DFT results

[GFN1-xTB (tight binding)] GeSi4C4Sn in Imm2, orthorhombic, +2% isotropic strain within the (001) plane: volume = 13.5 A^3/atom